Calculated properties

compound	case	functional	remark	result
amorphous oxide with a metal composition of In:Ga:Zn = 3:1:1	O atom (bonded to 2 In and 2 Zn; to 1 In and 2 Zn without the defect; 3.27 Å from the defect) at an O vacancy (charge 0; the missing O was bonded to 2 In and 2 Zn; nearest metals Zn at 1.5 Å, In at 1.9 Å, In at 2.3 Å, Zn at 2.3 Å and Zn at 3.5 Å)	HSE06 on r²SCAN geometries	such values missed their lab check; a learned potential made the glass; it may ionize in a larger cell	¹⁷O quadrupolar coupling constant C_Q 3.81 MHz
amorphous In-Zn mixed oxide with a molar In-to-Zn ratio of 1:2	O atom (bonded to 2 In and 2 Zn; 2.96 Å from the defect) at an O vacancy holding two H (charge +2; as one H on metal and a hydroxyl; the missing O was bonded to 2 In and 2 Zn; nearest metals In at 2.1 Å, Zn at 2.1 Å, Zn at 2.4 Å, In at 2.8 Å and Zn at 3.0 Å)	HSE06 on r²SCAN geometries	such values missed their lab check; a learned potential made the glass	¹⁷O quadrupolar coupling constant C_Q -0.73 MHz
amorphous In-Zn mixed oxide with a molar In-to-Zn ratio of 5:1	O atom (bonded to 4 In; 3.09 Å from the defect) at interstitial H (charge -1; as a hydroxyl; nearest metals In at 2.7 Å, In at 2.7 Å, In at 2.9 Å, In at 3.3 Å and In at 3.3 Å)	LAK on r²SCAN geometries	such values missed their lab check; a learned potential made the glass; metals trap two of the electrons, and in HSE06 such forms are almost never as stable as charge +1; includes a lasting rearrangement of the glass	¹⁷O quadrupolar coupling constant C_Q 2.30 MHz
amorphous In<sub>2</sub>O<sub>3</sub>	O atom (bonded to 4 In; 2.30 Å from the defect) at an O vacancy (charge +2; the missing O was bonded to 4 In; nearest metals In at 2.1 Å, In at 2.1 Å, In at 2.6 Å, In at 3.0 Å and In at 3.5 Å)	r2SCAN	such values missed their lab check; a learned potential made the glass	¹⁷O quadrupolar coupling constant C_Q 2.98 MHz; η<sub>Q</sub> 0.30
amorphous In-Ga-Zn oxide (In:Ga:Zn = 1:1:4)	O atom (bonded to 2 In and 2 Zn; 3.08 Å from the defect) at an O vacancy holding one H (charge +1; as H on metal; the missing O was bonded to 1 Ga and 2 Zn; nearest metals Ga at 1.8 Å, Zn at 2.1 Å, Zn at 2.8 Å, Zn at 3.2 Å and Zn at 3.3 Å)	HSE06 on r²SCAN geometries	such values missed their lab check; a learned potential made the glass; the sign means little, as η is near 1	¹⁷O quadrupolar coupling constant C_Q 2.57 MHz
amorphous Ga-Zn oxide (Ga:Zn = 1:2)	O atom (bonded to 4 Zn at 1.94 to 2.03 Å), defect-free, quenched sample 5	r2SCAN	such values missed their lab check; a learned potential made the glass	¹⁷O quadrupolar coupling constant C_Q 1.33 MHz; η<sub>Q</sub> 0.51
amorphous In-Zn mixed oxide with a molar In-to-Zn ratio of 1:5	O atom (bonded to 4 Zn; 3.28 Å from the defect) at interstitial H (charge -1; as a hydroxyl; nearest metals Zn at 2.0 Å, Zn at 2.3 Å, Zn at 2.5 Å, Zn at 2.5 Å and Zn at 2.8 Å)	LAK on r²SCAN geometries	such values missed their lab check; a learned potential made the glass; it may ionize in a larger cell; metals trap two of the electrons, and in HSE06 such forms are almost never as stable as charge +1	¹⁷O quadrupolar coupling constant C_Q 2.76 MHz
amorphous In-Ga mixed oxide with a molar In-to-Ga ratio of 1:5	O atom (neighbours Ga at 1.83 Å (which has 4 O), Ga at 1.86 Å (4 O), Ga at 1.93 Å (4 O); 2.45 Å from the defect) at interstitial H (charge -1; as H on metal; nearest metals Ga at 1.7 Å, Ga at 1.8 Å, Ga at 2.7 Å, Ga at 3.2 Å and Ga at 3.2 Å)	HSE06 on r²SCAN geometries	such values missed their lab check; a learned potential made the glass; usually not the lowest form at this charge	¹⁷O quadrupolar coupling constant C_Q 5.74 MHz; η<sub>Q</sub> 0.68